Compound & Space group & Case & Method & Remark & Result \\
\hline
3C-SiC & F$\bar{4}$3m & Pt$_\text{Si}$ center, charge +2 & DFT (r2SCAN) & - & Pt displacement from the ideal lattice site 0.01 Å \\
the gas-phase reaction Rh(cod)Cp → Rh(cyclo[CH2CH2CHCHCH2CHCHCH])Cp + H & - & cod: 1,5-cyclooctadiene & a collision-limit estimate on PBE0-D3(BJ) with Lindemann falloff & not checked against measurements & log10 of the upper limit to the rate constant in s⁻¹ at 300 °C in 100 Pa of N$_2$ -15.5 \\
a 2-atom Cu cluster on hydroxylated α-Al2O3(0001), with 15.3 bridging OH per nm² & - & lowest form found, unreacted with the surface & rev-vdW-DF2 & the same calculation in r2SCAN+rVV10 missed its lab check; may include a change of the surface itself; a cluster changed between flat and heaped in this method & −E$_{form}$ per atom of the adsorbed cluster, relative to isolated adatoms (positive = stable) 0.93 eV; dissociation energy for loss of one atom as an isolated adatom 1.87 eV; ΔE per atom relative to bulk metal 1.82 eV; cohesive energy per atom of the adsorbed cluster, including its bonding to the surface, vs. free atoms (positive = bound) 1.78 eV \\
neutral S atom interacting with a neutral As atom in vacuum & - & lowest electronic state found, relative to the separate atoms & scalar-relativistic LDA & not checked against measurements & interatomic potential at 1.8 Å -4.433 eV; interatomic potential at 2 Å -5.296 eV \\
aqueous oxidation of the Si-H bond of Si(OSiH3)(SiH3)(OH)-H (a cluster model of silicon with oxygen) by HO2⁻ & - & 3 further explicit waters, etchant at 1 mol/L, multistep oxidation & r²SCAN-D4/SMD//B3LYP-D4 & this method missed its lab check & ΔG of the reactant complex vs. separated reactants (25 °C) -20.9 kJ/mol; G(TS1) − G(separated reactants) for Si–O formation at 25 °C 16.3 kJ/mol; ΔG of the adduct intermediate with respect to the separate reactants at 25 °C -9.0 kJ/mol; TS2 free energy at 25 °C referenced to infinitely separated reactants (H-O bond making, Si-H and O-O bond breaking) -6.5 kJ/mol; relative Gibbs energy of the post-reaction complex (25 °C, separated reactants as zero) -466.0 kJ/mol \\
amorphous In-Ga-Zn oxide (In:Ga:Zn = 10:1:1) & - & In atom (neighbours O at 2.11, 2.16, 2.17, 2.17 and 2.23 Å; H at 2.00 Å; nearest metal In at 3.19 Å; 2.0 Å from the defect) at an O vacancy holding two H (charge 0; as two H on metals; the missing O was bonded to 4 In; nearest metals In at 2.1 Å, In at 2.2 Å, In at 2.3 Å, In at 2.3 Å and In at 3.4 Å) & HSE06 ΔSCF on r²SCAN geometries & not checked against measurements; a learned potential made the glass & In 3d chemical shift in binding energy, referenced to the average of all In sites in the defect-free film 0.03 eV \\
am-InGaZnO$_4$ & - & Ga atom (bonded to 4 O; 2.70 Å from the defect) at interstitial H (charge -1; as a hydroxyl; nearest metals Zn at 2.5 Å, Zn at 2.5 Å, Ga at 2.7 Å, In at 2.9 Å and Ga at 3.0 Å) & DFT (r2SCAN) & such values missed their lab check; a learned potential made the glass; it may ionize in a larger cell; metals trap two of the electrons, and in HSE06 such forms are almost never as stable as charge +1 & ⁷¹Ga quadrupole coupling C_Q (eQV_zz/h) 10.4 MHz; asymmetry parameter of the nuclear quadrupole interaction 0.56 \\
zinc-blende GaAs & F-43m & N on As's site, in its lowest form at each charge & hybrid DFT (HSE06) & - & change in defect formation energy at -1.5% volumetric strain under hydrostatic deformation, charge state 0 -210 meV; change in defect formation energy at +1.5% volumetric strain under hydrostatic deformation, charge state 0 201 meV; E$_{form}$(ε$_{biax}$ = -2%) − E$_{form}$(ε$_{biax}$ = 0), (001) plane, q = 0 -331 meV; E$_{form}$(ε$_{biax}$ = +2%) − E$_{form}$(ε$_{biax}$ = 0), (001) plane, q = 0 299 meV; change in defect formation energy at -1% strain under uniaxial stress along [110], charge state 0 -79 meV; change in defect formation energy at +1% strain under uniaxial stress along [110], charge state 0 75 meV \\
ordered Hf$_{0.5}$Zr$_{0.5}$O$_2$ & Pc & H$_\text{i}$–Mg$_\text{Hf}$ center, polar orthorhombic phase, Hf and Zr in alternate (001) planes, charge -1, C1 symmetry, local vibrational mode: the highest of 2, mainly a stretch of O-H & PBEsol at r²SCAN's lattice & - & harmonic vibrational frequency 3448 1/cm \\
Σ65 (970)[001] symmetric tilt grain boundary in bcc W & - & - & DFT (PBEsol) & not checked against measurements & work of separation 5.66 J/m² \\
electron-induced dipolar dissociation of gaseous GeCl$_3$I into Cl⁻ and GeCl$_2$I⁺ & - & - & ωB97M-V//ωB97X-D3(BJ) & not checked against measurements & thermochemical threshold at 0 K 8.23 eV \\
amorphous In-Ga-Zn-O (In:Ga:Zn = 3:1:1) & - & O atom (of a hydroxyl; neighbours In at 2.14 Å (which has 4 O), In at 2.25 Å (6 O), In at 2.40 Å (6 O); H at 0.990 Å; 0.99 Å from the defect) at interstitial H (charge +1; as a hydroxyl; nearest metals In at 2.6 Å, In at 2.7 Å, In at 2.8 Å, Ga at 2.8 Å and In at 3.0 Å) & DFT (r2SCAN) & such values missed their lab check; a learned potential made the glass & ¹⁷O QCC (C_Q) -4.67 MHz; asymmetry parameter of the nuclear quadrupole interaction 0.35 \\